Computed values

* antifluorite Na2Se, neutral H_i center, supercell size: 24 atoms: WC total magnetization of the cell 1 μ_B, highest spin moment of any atom 0.349 μ_B